compound, case, theory, remark, "O 1s binding energy shift without final-state effects, relative to the O average in the defect-free film [eV]", change in the atom's initial-state O 1s binding energy on introducing the defect [eV]
amorphous InGaZnO₄, "O atom (bonded to 3 In and 1 Zn; 3.18 Å from the defect) at an O vacancy holding two H (charge 0; as two H on metals; the missing O was bonded to 1 Ga and 3 Zn; nearest metals Zn at 1.7 Å, Zn at 1.9 Å, Zn at 2.5 Å, Ga at 3.1 Å and In at 3.4 Å)", r2SCAN meta-GGA, not checked against measurements; a learned potential made the glass; with the core hole its sign may differ, -0.01, -0.04